Calculations on the reaction Mo(CH2CHCH2)Cp(CO)2* → MoCp(CO)2* + CH2CHCH2* on Mo(321) precovered with 1.8 CH2CHCH2 per nm² (cell cross-section 1.67 nm^2) with harmonic transition-state theory on RPBE//rev-vdW-DF2 (remark: the layer rearranges into a higher form than its reference, and a lower one may exist; an adsorbate's ring lies on the surface, and has nearly left its metal; the barrier may be far too high, as the path may not begin at the reactant's lowest pose; the search may have missed a lower arrangement of the layer; the saddle is mainly another motion than the bond's breaking; may be too fast, as any rise to the separated fragments isn't counted) yield a 200 °C forward rate constant, log10(k/s⁻¹) of 5.1, a 300 °C forward rate constant, log10(k/s⁻¹) of 6.6 and a 400 °C forward rate constant, log10(k/s⁻¹) of 7.6.
Calculations on the gas-phase reaction Si(CH3)3(NHSi(CH3)3) + Si(NH2)(OSiH3)3 → Si(CH3)3(NH2) + Si(CH3)3(NHSi(OSiH3)3) (second reactant: a molecular model of an amino group on oxide; surface modeled: silicon oxynitride) with PBE0-D3(BJ)//ωB97X-D3(BJ) (remark: not checked against measurements) yield a heat of reaction ΔH at 298 K of -7.1 kJ mol⁻¹.
Calculations on the •Si≡O3 defect near the interface of SiO2 on Si-strained Si0.75Ge0.25(110) (4.3 Å into the amorphous SiO2 from interface 2, total charge 0, reaction: Si-H + HF → Si-F + H2) with HSE06 hybrid DFT (remark: one path at one site in one model; the products have a lower arrangement; not checked against measurements) yield a final-state energy minus the summed energies of the separate neutral passivated site and gas-phase HF molecule of -0.92 eV.
Calculations on the reaction N2H4* → 2 NH2* on Ru(10-15) precovered with 1.8 (EtCp) per nm² (1.69 nm² cell) with harmonic transition-state theory on optB88-vdW//rev-vdW-DF2 (remark: the same calculation in rev-vdW-DF2 missed its lab check on clean surfaces' barriers; any barrier to entering the layer is left out) yield a log10 of the probability of reaction per impinging gas molecule at 300 °C, provided the layer does not block it of 0.0.
With LAK on r2SCAN geometries, we obtain for GaAlAs2 (P-4m2) doped with zinc to 6.8×10²⁰ cm⁻³ (6.25% of the aluminum sites) (long-range-ordered alloy, regularly spaced neutral dopants, constrained to the pristine r2SCAN cell, no SO coupling) (remark: not checked against measurements) a penetration of the Fermi level into the valence band of 0.176 eV and a depth of the Fermi level below the CBM of 1.922 eV.
Calculations on an O atom (bonded to 1 In, 2 Ga and 1 Zn; 2.37 Å from the defect) at an O vacancy (charge +2; the missing O was bonded to 1 In, 2 Ga and 1 Zn; nearest metals Ga at 1.9 Å, Zn at 2.2 Å, In at 2.3 Å, Ga at 2.4 Å and Ga at 3.5 Å) in amorphous In-Ga-Zn-O (In:Ga:Zn = 1:4:1) with r2SCAN meta-GGA (remark: not checked against measurements; a learned potential made the glass; includes a lasting rearrangement of the glass; without the cell's charged background, about 0.2 eV higher per unit of positive charge; with the core hole its sign may differ) yield an initial-state O 1s core-level binding energy shift relative to the O average in the defect-free film of 0.75 eV and an O 1s BE shift (initial state only, same atom, defective minus pristine) of 0.28 eV.
Calculations on Be on Al's site next to Ti on Al's site in wurtzite AlN (P63mc) (in its lowest form at each charge) with r2SCAN meta-GGA (remark: not checked against measurements) yield a minimum principal component of the elastic dipole tensor, charge state -1, Fermi level at the valence band maximum (positive for expansion) of -9.1 eV, an intermediate principal component of the defect elastic dipole in charge state -1, Fermi energy at the valence-band maximum, positive for a defect that expands the host of 5.4 eV and a P_max(q = -1, EF = E_VBM), largest eigenvalue of the elastic dipole tensor (positive = expansion) of 7.0 eV.
Calculations on the bound S–vacancy pair, with the vacancy on the N site, in NZr (Fm-3m) (S at a site neighboring 6 Zr) with r2SCAN meta-GGA yield a closest S-Zr contact of 2.46 Å and an off-center displacement of S from the vacancy at the nearest ideal N site of 0.00 Å.
Calculations on a C–Mg defect pair (CAl–MgAl) in α-Al2O3 (R-3c) (charge +3, C1 symmetry, local vibrational mode: the 2nd highest of 3) with r2SCAN meta-GGA (remark: the ground state's spin is unsure) yield a fraction of the mode's kinetic energy localized on the defect's C atom of 0.74, a fraction of the mode's kinetic energy on one O atom 1.30 Å from the defect C atom of 0.12, a fraction of the mode's kinetic energy on one O atom 1.31 Å from the defect C atom of 0.10 and an angle between the c axis and the displacement of the defect C atom of 89 °.
Calculations on the reaction 1/2 H2(g) → H(surface) on initially adsorbate-free p(2×2) buckled-dimer Si0.5Ge0.5(100), bearing 13.1 adsorbed H atoms per nm² (1.23 nm^2 surface supercell) with rev-vdW-DF2//r2SCAN+rVV10 (remark: r2SCAN+rVV10 missed its lab check on metals; a rebuilt layer, which a real surface needn't reach; one random arrangement of the alloy) yield an avg. reaction energy, zero to current coverage of -0.33 eV and a mean energy of reaction for raising the coverage from 9.8 per nm² to this value of 0.06 eV.
Calculations on a Si–vacancy defect pair (SiGa–VGa) in zinc-blende GaP (F-43m) (charge -1, spin 1/2, about C1 symmetry, nucleus: Ga with 4 P at 2.35 to 2.38 Å, 2.35 Å from the atom with the most spin) with HSE06 hybrid DFT (remark: the isotropic part lacks core polarization) yield a gallium-69 hyperfine parameter along the principal axis of weakest coupling of -41.2 MHz, a gallium-69 hyperfine parameter along the principal axis of second-strongest coupling of -47.2 MHz and a principal value of A(⁶⁹Ga) with the greatest magnitude of -50.5 MHz.
Calculations on the bound B–vacancy pair, with the vacancy on the Al site, in AlCV2 (P63/mmc) (6 V and 6 Al around B, counting Al vacancy formation relative to pure Al, B supplied by B2H6 with loss of H2) with r2SCAN+rVV10 on rescaled r2SCAN geometries (remark: not checked against measurements) yield a solution energy without ZPE correction of 2.23 eV and an impurity solution energy after r2SCAN zero-point correction of 1.82 eV.
Calculations on adsorbed WOCl4 on a bare monoclinic ZrO2 (-111) surface (non-dissociative adsorption, θ = 0.75 nm⁻²) with ωB97M-V//r2SCAN+rVV10 (remark: not checked against measurements; partly dissociated, with a bond stretched by over 18%) yield an adsorption energy (negative if bound) of -3.34 eV.
Calculations on an ordered monolayer of the carboxylic acid C8H8O2 (R-COOH → RCOO* + H*, R = benzyl, H* on a surface anion) on clean Cu2O(111) surface with BEEF-vdW on rev-vdW-DF2 geometries (remark: not checked against measurements; a non-stoichiometric surface may be more stable; a small difference, which magnifies errors; at one density or more, not every molecule is bonded to the surface; at one density or more, protons moved, so the layer isn't quite the equation's product; at one density or more, includes a rearrangement of the surface) yield a ΔE per added molecule (3.23 → 4.84 molecules/nm², ΔE < 0 favorable) of -0.4 eV.
Calculations on NbBr5 adsorbed on Si-terminated NbSi2(10-12) precovered with 9.8 H per nm² (1.53 nm² cell) with r2SCAN+rVV10//rev-vdW-DF2 (remark: the same calculation in rev-vdW-DF2 missed its lab check on clean surfaces; the surface itself rearranges; the layer rearranges into a higher form than its reference, and a lower one may exist; it may split as it lands) yield an adsorption energy E_ads (negative = bound) of -1.50 eV.
Calculations on an O atom (bonded to 3 In and 1 Ga at 1.89 to 2.24 Å) in amorphous In-Ga-O with In:Ga = 3:1 (quenched structure 8, no defects) with HSE06 on r2SCAN geometries (remark: such values missed their lab check; a learned potential made the glass) yield a ¹⁷O NMR quadrupolar coupling parameter C_Q of 1.80 MHz.
Calculations on the vapor-phase ligand metathesis of MoF5 with SiH2I2 giving MoF4I and SiH2FI with PW6B95-D3(BJ)//ωB97X-D3(BJ) (remark: not checked against measurements) yield a heat of reaction ΔH at 298 K of -66.5 kJ mol⁻¹.
With r2SCAN+rVV10, we obtain for a single Fe atom adsorbed on Cu(100) an energy change on exchange with a surface atom of -0.236 eV.
Calculations on the surface step cyclo-CH2CH2CH2CH2CH2CH2CH2CH2* → cyclo-CH2CH2CH2CH2CH2CH2CH2CH* + H* on θ-CuAl2(101) (Al/Cu termination) with RPBE//rev-vdW-DF2 (remark: the reactant is unbound in this method, so this means little) yield an activation barrier relative to the adsorbed reactant of 1.88 eV.
Calculations on an N atom (in C4H12NSi; bonded to 2 C and Si, and to Hf of the surface) of the adsorbed product of the step O-H* + SiH2(NEt2)2 → O-SiH2(NEt2)* + HNEt2 on hydroxylated monoclinic HfO2(-111), with 2.3 terminal OH, 2.3 bridging OH and 2.3 H2O per nm² (coverage 0.76 per nm²) with HSE06 ΔSCF on r2SCAN+rVV10 geometries (remark: not checked against measurements; the product may have lower forms) yield a N 1s CLS relative to N bonded to 2 C and one Si in free bis(diethylamino)silane of 0.03 eV.
Calculations on a Si–vacancy defect pair (SiIn–VIn) in ZB InP (charge -2, atom: P with 3 In at 2.52 to 2.53 Å, 2.2 Å from the defect) with r2SCAN meta-GGA yield a P Bader charge q (ground state) of -0.67 e and a P Bader charge variation ΔQ with respect to the perfect lattice of 0.15 e.
With harmonic transition-state theory on optB88-vdW//rev-vdW-DF2, we obtain for the surface reaction SiHOCH(CH3)2_ads → SiOCH(CH3)2_ads + H_ads on C54-type TiSi2(131) terminated by both Si and Ti atoms (axis convention a < b < c) (remark: the same calculation in rev-vdW-DF2 missed its lab check on barriers) a 200 °C forward rate constant, log10(k/s⁻¹) of 7.7, a 300 °C forward rate constant, log10(k/s⁻¹) of 8.7, a 400 °C forward rate constant, log10(k/s⁻¹) of 9.3 and a log₁₀(k_−1/s⁻¹), reverse step, per site with θ = 1 for each reacting adsorbate, T = 300 °C of 8.6.
Calculations on the reaction Zr(acnac)2* + 2 F* → Zr vacancy + ZrF2(acnac)2(g) (acnac = 4-iminopent-2-en-2-olate) at a top Zr atom (originally bonded to 6 F) on beta-ZrF4 (100) (1.54 nm^2 surface supercell) with HSE06-D3(BJ)//r2SCAN+rVV10 (remark: not checked against measurements; a state may be metastable; crowded by its periodic images) yield an energy cost of releasing the etch product from the surface into the gas phase of 3.71 eV.
With LC-ωPBE-D3(BJ)/SMD//B3LYP-D4, we obtain for the aqueous cleavage of the Si-N bond of SiF3-N(CH3)2 (a cluster model of SiCN) by acid hydrolysis with H3O⁺ (3 further explicit waters, etchant at 1 mol/L, an alternative to the lowest path found, associative path) (remark: this method missed its lab check; ωB97M-V's Si-N barriers are far below those from measured etch rates) a Gibbs free energy barrier at 25 °C (largest rise from the reactants or any preceding minimum) of 63.3 kJ mol⁻¹.
With PBE0-D3(BJ)//ωB97X-D3(BJ), we obtain for the gas-phase dissociative ionization e⁻ + WOCl4(thf) → WOCl3(thf) + Cl⁺ + 2 e⁻ (thf: tetrahydrofuran) (remark: not checked against measurements) a 0 K thermochemical threshold energy of 15.58 eV.
Calculations on the band of the N-C stretch of CH2 bonded to C and N (the 4th highest in wavenumber of 4 such; one mode per cell) at the reacting site after the step Hf(NEtMe)4 → Hf(NEtMe)3* + NEtMe* on pristine (0001) face of beta-Si3N4 (supercell cross-section 1.5 nm²) with rev-vdW-DF2 (remark: such values missed their lab check in r2SCAN+rVV10; the product may have lower forms) yield a harmonic frequency of 802 cm⁻¹.
With RPBE on rescaled r2SCAN geometries, we obtain for a self-supporting film (orientation (101), thickness 1.88 nm) of Al3Os2 (I4/mmm) (atomic layers: 31, termination: Al on both faces, as-cut spacing to next Al layer: 0.59 Å, temperature: 300 K, transport direction: [010]) (remark: not checked against measurements; functionals differ widely on its moments) a ballistic-limit G/W (chemical potential shift Δμ = -0.2 eV) of 14.3 G₀/nm, a ballistic-limit G/W (chemical potential shift Δμ = -0.1 eV) of 13.1 G₀/nm, a ballistic-limit G/W (chemical potential shift Δμ = +0.1 eV) of 10.8 G₀/nm and a ballistic-limit G/W (chemical potential shift Δμ = +0.2 eV) of 9.85 G₀/nm.
Calculations on the aqueous Ti(OH)3-OTi(OH)3 + H3PO4 reaction (Ti–O cleavage, TiO2 cluster model) (1 supplementary explicit water, [etchant] 1 mol/L, the new group coordinating to the metal as the first step) with B3LYP-D4/C-PCM (remark: this method missed its lab check; rough, as its top isn't a saddle; B3LYP-D4 and ωB97M-V disagree, so the saddle may be misplaced; the metal has fewer neighbors than in many solids, so may react far more easily than its film; the metal may hold too few waters; ωB97M-V's barriers on metals are below measured ones; forms with a further bridge, which can be much lower, were left out) yield a ΔG(lower → upper point) at T = 25 °C using the barrier-determining pair from ωB97M-V of 11.9 kJ mol⁻¹.
With r2SCAN on HSE06 geometries, we obtain for a Si–vacancy defect pair (SiHf–VHf) in hafnon (HfO4Si) (charge 0, spin 1, about C1 symmetry, nucleus: Si with 4 O at 1.60 to 1.70 Å, 4.42 Å from the atom with the most spin) a net spin within the atom's Voronoi cell of -0.010 electrons.
Calculations on a missing aluminum atom near the interface of Al0.5Ga0.5N coherently grown on GaN(0001) (interface 2: N-polar GaN(000-1) in contact with Al0.5Ga0.5N, site 6.0 Å into Al0.5Ga0.5N with 4 N neighbours) with HSE06 hybrid DFT (remark: one site in one model; this method missed its lab check) yield a 0/-1 trap level above the GaN valence band edge of 1.20 eV, a CTL (0/-1) depth below the GaN CBM of 2.01 eV, a 0/-1 trap level above the Al0.5Ga0.5N valence band edge of 1.67 eV, a CTL (0/-1) depth below the Al0.5Ga0.5N CBM of 2.48 eV, a -1/-2 trap level above the GaN valence band edge of 1.63 eV and a CTL (-1/-2) depth below the GaN CBM of 1.58 eV.
With r2SCAN+rVV10//rev-vdW-DF2, we obtain for CHCCHCCO* dissociation into CHCCHC* and CO* on Rh(100) (remark: not checked against measurements) a ΔrE for separately adsorbed species of -0.88 eV.
With r2SCAN+rVV10, we obtain for a metal-ferroelectric-metal stack of (111)-oriented Pca2_1 Hf0.5Zr0.5O2 and Pt(111) electrodes at zero bias (6 cation planes thick, ordered alloy, fcc Pt strained to fit the film, abrupt single-domain model, polarization counted from cubic fluorite, with 1/2 O removed and 1/2 N added for each outermost cation at its top interface, polarized away from the top interface) (remark: not checked against measurements) a bulk-normalized out-of-plane polarization at the film's midplane of 106 %.